First-principles data

We ran r2SCAN with spin–orbit coupling on L21 Cu2InLu (remark: not checked against measurements) and found that its squared intraband plasma frequency in energy units, ħ²ω_p² is 28.0 eV².
We ran GGA-PBEsol on AlNbRu2 (space group Fm-3m) (remark: not checked against measurements; it has a gap in HSE06, so may be no metal) and found that its squared intraband plasma frequency in energy units, ħ²ω_p² is 2.44 eV².
We ran GGA-PBEsol on D019 MoRh3 (space group P63/mmc) (remark: not checked against measurements) and found that its aa component of the squared intraband plasma frequency, (ħω_p,aa)² is 23.8 eV² and its square of the intraband plasma energy along the c axis is 25.0 eV².
We ran r²SCAN on Ge2Sc (space group Cmcm) (remark: not checked against measurements) and found that its aa component of the squared intraband plasma frequency, (ħω_p,aa)² is 31.5 eV², its squared Drude plasma frequency (ħω_p)² along b is 18.4 eV² and its square of the intraband plasma energy along the c axis is 43.8 eV².
We ran RPBE on B2 RhZn (remark: not checked against measurements) and found that its squared intraband plasma frequency in energy units, ħ²ω_p² is 45.7 eV².
We ran RPBE on α′-Ag3In (space group Pm-3m) (remark: not checked against measurements) and found that its squared intraband plasma frequency in energy units, ħ²ω_p² is 65.5 eV².
We ran r²SCAN on Au3Zr (space group Pmmn) (in the setting with a < b) (remark: not checked against measurements) and found that its aa component of the squared intraband plasma frequency, (ħω_p,aa)² is 16.6 eV², its squared Drude plasma frequency (ħω_p)² along b is 29.2 eV² and its square of the intraband plasma energy along the c axis is 13.3 eV².
We ran r²SCAN on Pt2Mo-type VNi2 (space group Immm) (remark: not checked against measurements) and found that its aa component of the squared intraband plasma frequency, (ħω_p,aa)² is 49.1 eV², its squared Drude plasma frequency (ħω_p)² along b is 29.3 eV² and its square of the intraband plasma energy along the c axis is 10.5 eV².
When CaNi2Ge2 (space group I4/mmm) is calculated with r²SCAN (remark: not checked against measurements), the aa component of the squared intraband plasma frequency, (ħω_p,aa)² is 28.8 eV² and the square of the intraband plasma energy along the c axis is 28.1 eV².
When Ag2GeLi (space group Fm-3m) is calculated with GGA-PBEsol (remark: not checked against measurements), the squared intraband plasma frequency in energy units, ħ²ω_p² is 44.0 eV².
When NiAs-type BiNi is calculated with RPBE (remark: not checked against measurements), the aa component of the squared intraband plasma frequency, (ħω_p,aa)² is 41.7 eV² and the square of the intraband plasma energy along the c axis is 29.8 eV².
When CaAg2Ge2 (space group I4/mmm) is calculated with r2SCAN with spin–orbit coupling (remark: not checked against measurements), the aa component of the squared intraband plasma frequency, (ħω_p,aa)² is 24.4 eV² and the square of the intraband plasma energy along the c axis is 38.6 eV².